Compound, Symmetry, Functional, Result
U2IrC2, I4/mmm, DFT-r2SCAN, U 6d contribution to N(EF) in states per eV per U atom 0.22; U 5f contribution to N(EF) in states per eV per U atom 1.24; Ir 5d contribution to N(EF) in states per eV per Ir atom 0.15; C 2p contribution to N(EF) in states per eV per C atom 0.074
Ba2Sr2In2N, I41/amd, DFT-r2SCAN, Ba 5d contribution to N(EF) in states per eV per Ba atom 0.63; Sr 4d contribution to N(EF) in states per eV per Sr atom 0.31; In 5s contribution to N(EF) in states per eV per In atom 0.013; In 5p contribution to N(EF) in states per eV per In atom 1.04; N 2p contribution to N(EF) in states per eV per N atom 0.16